Computed values

CaCu4Ga8 (I4/mmm) was studied in r2SCAN meta-GGA, where its volume equals 15 Å³ per atom.